Formula; Case; Functional; Remark; Result
otherwise H-saturated Si(110) surface; "band of the symmetric Si-Cl stretch of Cl bonded to Si (mixed with the Si-Si stretch of SiH bonded to two Cl and Si; one mode per cell) at the reacting site after the step SiH2Cl2(g) → SiHCl2* + H* (at two bonded surface atoms (bare Si and bare Si)), cell area 1.3 nm²"; r2SCAN+rVV10; the product may have lower forms; "band position (harmonic approximation) 528 cm⁻¹; harmonic wavenumber after deuteration (H → D) 513 cm⁻¹"
a-SiO2 (4.1 OH/nm²); band of the Si-O stretch of O bonded to Hf and Si (one mode per cell) at the reacting site after the step O-H* + Hf(NEtMe)4 → O-Hf(NEtMe)3* + HNEtMe, cell area 1.5 nm²; r2SCAN+rVV10; "such values missed their lab check in r2SCAN+rVV10; one small patch, and a learned potential made the glass; the product may have lower forms"; band position (harmonic approximation) 1073 cm⁻¹